{"formula": "the reaction SiCl2CH3* → SiClCH3* + Cl* on Si-terminated hexagonal MoSi2(10-11)", "xc": "RPBE//rev-vdW-DF2", "remark": "not checked against measurements", "ΔrE for separately adsorbed species [eV]": -0.32}
{"formula": "zinc-blende AlP", "case": "S(P) defect, charge +1, no free-carrier scattering, 1e20 defects/cm³", "xc": "r²SCAN + T-matrix and Boltzmann transport", "remark": "this method missed its lab check on dopants that give free carriers; the defect's scattering is probably a little low", "κL (300 K, boundary MFP 20 nm) [W/(m K)]": 13.6, "κL (300 K, boundary MFP 100 nm) [W/(m K)]": 34.7, "κL (300 K, boundary MFP 1000 nm) [W/(m K)]": 69.8}
{"formula": "InGaZnO4 (amorphous)", "case": "O atom (bonded to 2 In and 2 Zn; 3.93 Å from the defect) at an O vacancy (charge +2; the missing O was bonded to 2 Ga and 1 Zn; nearest metals Zn at 1.6 Å, Ga at 2.3 Å, Ga at 2.3 Å, Ga at 2.6 Å and Ga at 3.2 Å)", "xc": "r2SCAN", "remark": "such values missed their lab check; a learned potential made the glass", "nuclear quadrupole coupling constant C_Q of ¹⁷O [MHz]": 3.30, "asymmetry parameter η of the electric field gradient tensor": 0.19}
{"formula": "N on Se's site beside a vacancy of Se in the same plane in free-standing monolayer 2H-MoSe2", "xc": "HSE06", "most stable charge state for EF at midgap [e]": -1, "highest thermodynamically stable charge state [e]": 0.00, "smallest stable q (signed) [e]": -1}
{"formula": "amorphous Si3N4 with surface densities of 4.3 NH2 and 4.3 NH per nm²", "case": "reaction [C2H3O2]* + MoO2(acac)2 → acac* + [C2H3O2]MoO2(acac) (MoO2(acac)2 = bis(acetylacetonato)dioxomolybdenum) at a full inhibitor layer of acetic acid (bound by AcOH + NH2* → C2H3O2* + NH3; 4.3 per nm²), 1.16 nm² cell, gas at 10 Pa", "xc": "transition-state theory on rev-vdW-DF2//r²SCAN+rVV10", "remark": "not checked against measurements; a higher saddle may lie on the way; from a constrained structure, not a true saddle; its edge-sharing tetrahedra may be unusually reactive; one patch of a glass that a learned potential made; the slab has a lower form; with estimated vibrations", "log10 of the first-order rate constant for reaction of the adsorbed species, in s⁻¹, at 250 °C": -17.9}
{"formula": "gas-phase reaction Al(CH3CH(CH3)O)(CH3)2 + SiF(OH)(OSiH3)2 → Al(OSiF(OSiH3)2)(CH3CH(CH3)O)(CH3) + CH4", "case": "second reactant: a molecular model of a silanol beside a fluoride; surface modeled: silica", "xc": "ωB97X-D3(BJ)", "remark": "the new group bends back onto the metal, which a surface may not allow", "ΔrS(298 K, 1 bar) [J/(mol K)]": -118.5, "ZPE contribution to the enthalpy of reaction [kJ/mol]": 8.2}
{"formula": "the gas-phase reaction InH2(SiH3) → InH2 + SiH3", "xc": "PBE0-D3(BJ)", "remark": "not checked against measurements", "bond dissociation enthalpy at 298 K [kJ/mol]": 255.3, "ΔS_rxn at 298 K and 1 bar [J/(mol K)]": 123}
{"formula": "In2O3 (amorphous)", "case": "O atom (bonded to 3 In; 3.25 Å from the defect) at an O vacancy (charge 0; the missing O was bonded to 4 In; nearest metals In at 1.8 Å, In at 2.0 Å, In at 2.6 Å, In at 3.0 Å and In at 3.7 Å)", "xc": "HSE06 on r²SCAN geometries", "remark": "such values missed their lab check; a learned potential made the glass; it may ionize in a larger cell", "nuclear quadrupole coupling constant C_Q of ¹⁷O [MHz]": 5.98}
{"formula": "amorphous indium-gallium oxide (1:1 In:Ga)", "case": "O atom (bonded to 3 Ga; 3.89 Å from the defect) at an O vacancy holding two H (charge +2; as one H on metal and a hydroxyl; the missing O was bonded to 1 In and 2 Ga; nearest metals In at 2.0 Å, Ga at 2.2 Å, Ga at 2.2 Å, Ga at 3.2 Å and In at 3.3 Å)", "xc": "LAK on r²SCAN geometries", "remark": "such values missed their lab check; a learned potential made the glass; the structure isn't a minimum in HSE06", "nuclear quadrupole coupling constant C_Q of ¹⁷O [MHz]": 6.35}
{"formula": "the gas-phase dissociative ionization e⁻ + TiF3(OH) → TiF2(OH)⁺ + F + 2 e⁻", "xc": "B2GP-PLYP-D3(BJ)//ωB97X-D3(BJ)", "remark": "not checked against measurements", "thermochemical onset at 0 K [eV]": 14.31}
{"formula": "LiRhIn2", "sg": "Fm-3m", "case": "(110) top surface, current in that plane and perpendicular to [1-10], single crystal with fully diffuse surfaces", "xc": "r²SCAN + a Boltzmann size-effect model", "remark": "not checked against measurements; its bulk resistivity comes from a calculation that missed its lab check", "ρ_film (5 nm, 295 K) [μΩ·cm]": 16.4, "ρ_film (10 nm, 295 K) [μΩ·cm]": 12.8, "ρ_film (20 nm, 295 K) [μΩ·cm]": 10.7}
{"formula": "amorphous indium-gallium oxide (3:1 In:Ga)", "case": "O atom (bonded to 3 In; to 3 In and 1 Ga without the defect; 3.85 Å from the defect) at interstitial H (charge -1; as H on metal; nearest metals In at 1.9 Å, In at 2.0 Å, In at 3.2 Å, In at 3.4 Å and In at 3.5 Å)", "xc": "r2SCAN", "remark": "such values missed their lab check; a learned potential made the glass; usually not the lowest form at this charge; the sign means little, as η is near 1", "nuclear quadrupole coupling constant C_Q of ¹⁷O [MHz]": 3.62, "asymmetry parameter η of the electric field gradient tensor": 0.97}